Calculated properties

C11H20N2S3 (P1) by SevenNet-0+D3(BJ) (machine-learned potential) => VRH shear modulus G 6.10 GPa, E_VRH 16.05 GPa, Poisson's ratio (Voigt–Reuss–Hill average) 0.316
AlIrLu (P-62m), biaxial ε∥ = -3.6%, (0001) plane by HSE12s+SOC (remark: doubtful) => energy difference ΔE with respect to the unstrained lattice 15.41 meV/atom
Rh2FeHf3 (P4/mmm), biaxial ε∥ = -1.2%, (001) plane by PBEsol+DMFT => largest local d moment surviving at long times in the paramagnet 0.645 μB, largest instantaneous d-shell magnetic moment 1.777 μB, quasiparticle mass renormalisation 1.460
Ga4TeS3 (Pm), sheared by +2.25% between the [100] and [010] axes by rev-vdW-DF2 => electron effective mass 0.18 m_e
AlLiMg2Te4 (I-42m) by GW (G₀W₀@r²SCAN) => theoretical minimum vertical band gap 3.867 eV
Al8Ga4AuPtLa2 (I4/mmm) by DFT-HSE06 (remark: without LO-TO splitting) => top zone-centre optical mode 363 cm^-1
V3Mg2O8 (C2/m), biaxial ε∥ = -3%, (001) plane by WC => magnetic moment per atom 0.1 μB per atom
Ni4Cr (I4/m) by MEAM (force field) => min. optical phonon freq. at Γ (imag. as negative) 199.3 cm^-1
YPdMn (Pmma) by PET-OMat-S (machine-learned potential) (remark: not the ground state; doubtful: it relaxed to a cell whose proportions differ from the given one's by over 8%) => VRH shear modulus G 29.77 GPa, E_VRH 78.50 GPa, Poisson's ratio (Voigt–Reuss–Hill average) 0.319, longitudinal sound speed in the polycrystalline material 4.036 km s⁻¹, transverse sound velocity vt of the polycrystalline aggregate 2.083 km s⁻¹, elastic Debye temperature θD 255.0 K
Cd3AuSr4 (Pmm2) by SevenNet-0 (machine-learned potential) => min. optical phonon freq. at Γ (imag. as negative) 25.70 cm^-1
Co2Pd2Pt (I4mm) by DFT-PBEsol (remark: without LO-TO splitting) => top zone-centre optical mode 264 cm^-1
Co2SrO3 (Cmmm) by DFT-r2SCAN => maximum distance from Sr to its first-shell neighbors 2.662 angstrom
W3Ti2Ta3 (Immm) by DFT-HSE06 => ΔEf 0.0 eV per atom
Pt2SnS3Se3 (P3m1), biaxial ε∥ = -0.8%, (0001) plane by DD-RSH-CAM+SOC => theoretical minimum vertical band gap 1.554 eV
NiAs-type AlAs (P63/mmc), -1% biaxial strain in the (0001) plane by DFT-PBEsol => density of electronic states g(E) within roughly 0.2 eV on either side of the Fermi level 0.223 states/eV per atom, Fermi velocity averaged over the Fermi surface 6.241 10⁵ m/s, energy difference ΔE with respect to the unstrained lattice 1.324 meV/atom, average of the two in-plane principal stresses (tension taken as positive) -1.450 GPa
Co5Hf4Y (P4/mmm) by DFT-r2SCAN => a-axis length 3.144 angstrom, c 16.10 angstrom, crystallographic density Dx 11.45 g/cm3, mean nearest-neighbor separation 2.673 angstrom